X2-Lu2SiO5 [C2/c], (110) surface by r2SCAN => surface energy 1.39 J/m2
GdIr3B2(30-31) slab [P6/mmm] by r2SCAN => surface energy 2.13 J/m2
Cs16Hg7BeI8Br24(001) slab [Cm] by r2SCAN => surface energy 0.07 J/m2
Th2Tl(111) slab [I4/mcm] by r2SCAN => surface energy 1.12 J/m2
GaMoO4(100) slab [C2/m] by r²SCAN+U+rVV10 => surface energy 1.51 J/m2
WMo3Se8 [P-6m2], (0001) surface by r²SCAN+rVV10 => surface energy 0.20 J/m2
ScCuGa5 [P4/mmm], (100) surface by r2SCAN => surface energy 0.85 J/m2
LiGeSbO5(010) slab [Cc] by r²SCAN+rVV10 => surface energy 2.09 J/m2
Bi2GeTe4(11-20) slab [R3m] by r²SCAN+D4 => surface energy 0.50 J/m2
SbAs2Se6(30-1) slab [C2/c] by r2SCAN => surface energy 0.14 J/m2
YPd2Si2(114) slab [I4/mmm] by r2SCAN => surface energy 1.52 J/m2
Hf4O(131) slab [Cmce] by r2SCAN => surface energy 2.21 J/m2